{"formula": "sublimation 1/2 In2(C4H7O3)2(Me)4(s) → InC6H13O3(g) (C4H7O3 has SMILES COC(=O)C(C)[O-])", "case": "molecular crystal, space group P1, 1 formula unit per primitive cell", "xc": "r2SCAN+rVV10//rev-vdW-DF2", "remark": "the same calculation in rev-vdW-DF2 missed its lab check on differences between like compounds", "sublimation energy at 0 K without ZPE [kJ mol⁻¹]": 144.5, "ΔH_sub(298 K) [kJ mol⁻¹]": 138.7}
{"formula": "crystal of Pb(C4H10NS)2 (C4H10NS, SMILES CN(C)CC[S-])", "case": "P212121 molecular crystal, primitive cell of 4 formula units", "xc": "r2SCAN+rVV10//rev-vdW-DF2", "remark": "the same calculation in rev-vdW-DF2 missed its lab check on differences between like compounds", "sublimation energy at 0 K without ZPE [kJ mol⁻¹]": 133.3, "ΔH_sub(298 K) [kJ mol⁻¹]": 129.6}
{"formula": "sublimation Mg2(hmds)2(C4H9)2(s) → Mg2(hmds)2(C4H9)2(g) (C4H9 has SMILES [CH2-]CCC)", "case": "molecular crystal, space group C2/c, Z = 2 in the primitive cell", "xc": "r2SCAN+rVV10//rev-vdW-DF2", "remark": "the same calculation in rev-vdW-DF2 missed its lab check on differences between like compounds", "sublimation energy at 0 K without ZPE [kJ mol⁻¹]": 151.5, "sublimation enthalpy at 298 K, estimated as the static lattice energy magnitude minus 2RT [kJ mol⁻¹]": 146.5}
{"formula": "the sublimation 1/2 In2(C5H10N)2(Me)4(s) → InC7H16N(g) (C5H10N has SMILES [NH-]C1CCCC1)", "case": "molecular crystal, space group P21, hypothetical packing copied from the Al analogue", "xc": "PBE0-D4//rev-vdW-DF2", "remark": "the same calculation in rev-vdW-DF2 missed its lab check on differences between like compounds; the real compound may be bridged, and far less volatile", "sublimation energy at 0 K without ZPE [kJ mol⁻¹]": 165.9, "ΔH_sub(298 K) [kJ mol⁻¹]": 159.4}